DFT results

crystal	case	method	remark	total energy relative to the wurtzite structure [meV per formula unit]
zinc blende GaN with Ca on 25% of the cation sites and Ta on 12.5% of the cation sites	stress-free, one quasi-random Ga30Ca12Ta6N48 cell	PBEsol	not checked against measurements	41.3
layered hexagonal (held flat) GaN with Er on 4.17% of the cation sites	stress-free, one quasi-random Ga46Er2N48 cell	r2SCAN+rVV10	not checked against measurements	455.2
cubic rocksalt (B1) AlN with 8.33% indium substitution on the cation sublattice	fully relaxed Al44In4N48 supercell, one special quasi-random structure	r²SCAN	the same calculation in r2SCAN+rVV10 missed its lab check	439.3
h-BN-like Al0.75Sc0.25N with 2.08% B substitution on the cation sublattice, layers constrained to be planar	fully relaxed Al35Sc12BN48 supercell, one special quasi-random structure	HSE06 on r2SCAN+rVV10 geometries	not checked against measurements	116.2
layered hexagonal (held flat) Al0.83Sc0.17N with Lu on 8.33% of the cation sites	stress-free, one quasi-random Al36Sc8Lu4N48 cell	HSE06 on r2SCAN+rVV10 geometries	not checked against measurements	137.4
cubic rocksalt (B1) GaN with 50% scandium substitution on the cation sublattice	fully relaxed Ga24Sc24N48 supercell, one special quasi-random structure	LDA	the same calculation in r2SCAN+rVV10 missed its lab check	103.8
In-doped zinc-blende Al0.67Sc0.33N (4.17% of cations replaced)	fully relaxed Al30Sc16In2N48 supercell, one special quasi-random structure	PBEsol	not checked against measurements	94.7
h-BN-like Ga0.75Sc0.25N with 12.5% Lu substitution on the cation sublattice, layers constrained to be planar	fully relaxed Ga30Sc12Lu6N48 supercell, one special quasi-random structure	LDA	not checked against measurements	160.9
layered hexagonal (held flat) Al0.75Sc0.25N with Zn on 2.08% of the cation sites and Si on 2.08% of the cation sites	stress-free, one quasi-random Al34Sc12SiZnN48 cell	r²SCAN	not checked against measurements	133.2
Y-doped zinc-blende AlN (16.7% of cations replaced)	fully relaxed Al40Y8N48 supercell, one special quasi-random structure	HSE06 on r2SCAN+rVV10 geometries	not checked against measurements	86.7
layered h-Al0.67Sc0.33N (constrained flat) with 12.5 cat.% Be and charge-compensating nitrogen vacancies (4.17% of N sites)	fully relaxed Al26Sc16Be6N46 supercell, one special quasi-random structure	HSE06 on r2SCAN+rVV10 geometries	not checked against measurements	105.6
cubic rocksalt (B1) Al0.83Sc0.17N with 4.17% lanthanum substitution on the cation sublattice	fully relaxed Al38Sc8La2N48 supercell, one special quasi-random structure	HSE06 on r2SCAN+rVV10 geometries	the same calculation in r2SCAN+rVV10 missed its lab check	332.9
h-BN-like AlN with 66.7% Ga substitution on the cation sublattice, layers constrained to be planar	fully relaxed Ga32Al16N48 supercell, one special quasi-random structure	r²SCAN	not checked against measurements	441.9
co-substituted layered hexagonal Al0.67Sc0.33N (no buckling allowed) with Mg at a cation fraction of 4.17% and O at an anion fraction of 4.17%	fully relaxed Al30Sc16Mg2N46O2 supercell, one special quasi-random structure	LDA	not checked against measurements	22.9
cubic rocksalt (B1) GaN with 41.7% erbium substitution on the cation sublattice	fully relaxed Ga28Er20N48 supercell, one special quasi-random structure	LDA	the same calculation in r2SCAN+rVV10 missed its lab check	280.4
(Ca, Zr)-codoped AlN in the rocksalt structure (12.5% and 12.5% of cation sites, respectively)	fully relaxed Al36Ca6Zr6N48 supercell, one special quasi-random structure	LDA	the same calculation in r2SCAN+rVV10 missed its lab check	147.3
cubic rocksalt (B1) AlN with 83.3% gallium substitution on the cation sublattice	fully relaxed Ga40Al8N48 supercell, one special quasi-random structure	LDA	the same calculation in r2SCAN+rVV10 missed its lab check	788.2
h-BN-like Ga0.75Sc0.25N with 8.33% Lu substitution on the cation sublattice, layers constrained to be planar	fully relaxed Ga32Sc12Lu4N48 supercell, one special quasi-random structure	HSE06 on r2SCAN+rVV10 geometries	not checked against measurements	222.6
cubic rocksalt (B1) GaN with 33.3% scandium substitution on the cation sublattice	fully relaxed Ga32Sc16N48 supercell, one special quasi-random structure	r2SCAN+rVV10	this method missed its lab check	324.7
titanium-doped rocksalt Al0.75Sc0.25N, dopant site fraction 12.5%, compensating cation-vacancy site fraction 4.17%	fully relaxed Al28Sc12Ti6N48 supercell, one special quasi-random structure	LDA	the same calculation in r2SCAN+rVV10 missed its lab check	-54.5
Hf-doped layered hexagonal Al0.67Sc0.33N with charge-compensating cation vacancies (Hf on 6.25%, vacancies on 2.08% of cation sites), layers held flat	fully relaxed Al28Sc16Hf3N48 supercell, one special quasi-random structure	HSE06 on r2SCAN+rVV10 geometries	not checked against measurements	48.1
zinc blende Al0.75Sc0.25N with Hf on 18.8% of the cation sites and compensating vacancies on 6.25% of the cation sites	stress-free, one quasi-random Al24Sc12Hf9N48 cell	r2SCAN+rVV10	not checked against measurements	154.3
(Zn, Si)-codoped AlN in the rocksalt structure (8.33% and 8.33% of cation sites, respectively)	fully relaxed Al40Zn4Si4N48 supercell, one special quasi-random structure	PBEsol	the same calculation in r2SCAN+rVV10 missed its lab check	286.3
h-BN-like Al0.67Sc0.33N with 12.5% La substitution on the cation sublattice, layers constrained to be planar	fully relaxed Al26Sc16La6N48 supercell, one special quasi-random structure	PBEsol	not checked against measurements	94.6
h-BN-like GaN with 4.17% B substitution on the cation sublattice, layers constrained to be planar	fully relaxed Ga46B2N48 supercell, one special quasi-random structure	PBEsol	not checked against measurements	453.5
zinc blende Ga0.75Sc0.25N with La on 12.5% of the cation sites	stress-free, one quasi-random Ga30Sc12La6N48 cell	HSE06 on r2SCAN+rVV10 geometries	not checked against measurements	61.3
zinc blende ZnO with Li on 4.17% of the cation sites and Ga on 4.17% of the cation sites	stress-free, one quasi-random Zn44Li2Ga2O48 cell	LDA	not checked against measurements	20.9
calcium-substituted zincblende GaN with a cation-site dopant fraction of 12.5% balanced by vacancies at 4.17% of the nitrogen positions	fully relaxed Ga42Ca6N46 supercell, one special quasi-random structure	r2SCAN+rVV10	not checked against measurements	40.1
layered hexagonal (held flat) AlN with Yb on 16.7% of the cation sites	stress-free, one quasi-random Al40Yb8N48 cell	r²SCAN	not checked against measurements	223.1
layered hexagonal (held flat) GaN with Mg on 4.17% of the cation sites and Nb on 2.08% of the cation sites	stress-free, one quasi-random Ga45Mg2NbN48 cell	PBEsol	not checked against measurements	409.9
beryllium-substituted zincblende Al0.75Sc0.25N with a cation-site dopant fraction of 12.5% balanced by vacancies at 4.17% of the nitrogen positions	fully relaxed Al30Sc12Be6N46 supercell, one special quasi-random structure	r2SCAN+rVV10	not checked against measurements	80.6
layered hexagonal (held flat) GaN with Ca on 25% of the cation sites and Si on 25% of the cation sites	stress-free, one quasi-random Ga24Ca12Si12N48 cell	HSE06 on r2SCAN+rVV10 geometries	not checked against measurements	361.0